First-principles data

TiVMnFe in P4mm, (110) surface, 6.1 Å film by AM05 (remark: doubtful) → work function 4.19 eV
HfSn2Te5Se, sheet by PBEsol (remark: doubtful) → work function 5.23 eV